- Pca2_1 ZrO2 (001) slab in vacuum (6 cation layers), c as the polar axis, O exchanged for F on the negative surface and F⁻ adsorbed on the positive surface, 1 of each per 1×2 cell of area 53 Å²: r2SCAN+rVV10 (remark: not checked against measurements) bulk energy of the parent phase with respect to monoclinic P21/c bulk 34.8 meV per cation, vacuum level step across the film (positive-polarization side minus negative-polarization side) 0.45 eV
- gas-phase dissociation BMe(OH) → BMe + OH: r2SCAN-D4//ωB97X-D3(BJ) (remark: not checked against measurements) 0 K bond dissociation energy 5.47 eV
- amorphous HfO2 with 6.7 OH per nm², reaction O-H* + HfI4 → O-HfI3* + HI at a full inhibitor layer of acetylacetone (enol) (bound by Hacac + OH* → C5H7O2* + H2O; 3.3 per nm²), 1.19 nm² cell, gas at 10 Pa: transition-state theory on optB88-vdW//r2SCAN+rVV10 (remark: not checked against measurements; a surface atom is drawn up, over an unknown barrier; an unconfirmed saddle; one patch of a glass that a learned potential made; with estimated vibrations) log10 of the net rate per site in s⁻¹ at 150 °C, ignoring competing reactions -6.2, log10 of the net rate per site in s⁻¹ at 250 °C, ignoring competing reactions -5.3, log10 of the net rate per site in s⁻¹ at 350 °C, ignoring competing reactions -4.7
- Si(110) with a single hydrogen atom chemisorbed on each first-layer silicon atom, etch step (*Si)(*SiH)SiF2 + HF(g) → (*SiH)SiF3 + *SiH (HF breaking the Si-Si back bond; once the site has reacted with 1 HF), 1.25 nm² surface cell: HSE06-D3(BJ)//r2SCAN+rVV10 with a CCSD(T) cluster correction (remark: r2SCAN+rVV10 missed its lab check on barriers; a higher saddle may lie on the way) E_a (from the adsorbed state) 1.56 eV, barrier height relative to the separated reactants 1.33 eV, backward activation energy E_a,b 3.36 eV
- Co at the Σ11 (113)[1-10] symmetric tilt grain boundary in fcc Rh, substituting for Rh, 8.35 solute atoms per nm²: r2SCAN + Landauer transport (remark: this method missed its lab check on pure metals' clean boundaries; what a magnetic solute adds depends strongly on the functional; may not be converged) ΔRA relative to the clean boundary 0.228 fΩ m², area-specific resistance 0.422 fΩ m², mean reflection coefficient for electrons 49.8 %, Landauer–Büttiker conductance per unit area 1.181 ×10¹⁵ S/m²
- single interstitial Ti atom in a-MoN, relaxed from the largest voids, site-averaged: r2SCAN meta-GGA (remark: not checked against measurements; a learned potential made the glass) E_sol (ref. bulk Ti) -2.28 eV
- substitutional B impurity at a lattice site 2.4 Å beneath the (111) surface of Al, structural relaxation displaces boron from the site: RPBE on rescaled rev-vdW-DF2 geometries (remark: the same calculation in rev-vdW-DF2 missed its lab check on pure metals; a whole plane shifted sideways, so it may depend on the slab's size; metastable, as a structure with a displaced host atom lies lower) E_subst for B replacing Al, with μ(B) = E(BH3, gas) − (3/2)E(H2, gas) and μ(Al) = E(solid Al) per atom 0.86 eV, segregation energy E_seg with respect to the same type of site at a depth of 4.7 Å (negative if this site is favoured) -0.12 eV
- AlSc [Pm-3m], oxygen interstitial (O(i)), lowest-energy site, O coordinated by 2 Al and 4 Sc, O from H2O with H2 as by-product: PBEsol on rescaled r2SCAN geometries (remark: not checked against measurements) E_sol (no ZPE) -2.12 eV, E_sol incl. r2SCAN ZPE -2.34 eV